DFT results

r²SCAN molecular dynamics predicts that one impact of a neutral 75 eV Ar atom on silicon (100) (clean p(2×2) buckled-dimer starting surface, added fluorine coverage 13.5 nm⁻²) (normally incident, offset 0.1 Å from the centre of the widest interatomic gap at the top, straight-line path 1.44 Å from the F 0.5 Å below the top and 0.89 Å from the Si 3.5 Å below the top, T_s = 0 K, depth positive into the host from its highest atom, negative above) (remark: one trajectory, not a mean) has a distance from the impinging particle to its closest neighbor after 511.3 fs of simulation time of 2.99 Å. r²SCAN molecular dynamics predicts that one impact of a neutral 5 eV F atom on pristine tungsten (110) surface (normal incidence, impact parameters 0.87 Å to top-layer W and 0.84 Å to W at depth 2.1 Å, slab at 0 K, depth measured from the topmost host atom, positive inward) (remark: one trajectory, not a mean) has a distance from the impinging particle to its closest neighbor after 1.1 fs of simulation time of 3.13 Å, a distance from the impinging particle to its closest neighbor after 8.3 fs of simulation time of 2.53 Å, a distance from the impinging particle to its closest neighbor after 15 fs of simulation time of 1.93 Å, a distance from the impinging particle to its closest neighbor after 22.4 fs of simulation time of 1.46 Å, a distance from the impinging particle to its closest neighbor after 23.7 fs of simulation time of 1.47 Å and a distance from the impinging particle to its closest neighbor after 32 fs of simulation time of 2.03 Å.